ωB97M-V//ωB97X-D3(BJ) run on gaseous PdCpF, name: (cyclopentadienyl)fluoropalladium (remark: a ground state's spin is unsure) finished: singlet–triplet electronic energy gap (ES − ET) = 0.12 eV
optB88-vdW//rev-vdW-DF2 run on surface dissociation step CCNH* + * → CCN* + H* on Ni/Si-terminated NiSi(111) (remark: not checked against measurements) finished: energy of reaction with all species adsorbed separately = -0.19 eV